Calculated properties

PBEsol0 run on CrNaSe2 (R-3m) finished: calculated band gap = 2.00 eV
PBEsol+D3 run on β′-AgMg finished: calculated band gap = 0.00 eV; vs lab value: band gap 0 eV (metallic, no gap)
HSE06@PBE run on thortveitite-type Cd2As2O7 (C2/m), (110) surface, 5.6 Å film finished: calculated band gap = 3.63 eV
DFT (PBE) run on TaNbTc2 (Fm-3m), (110) surface, 6.8 Å film finished: calculated band gap = 0.00 eV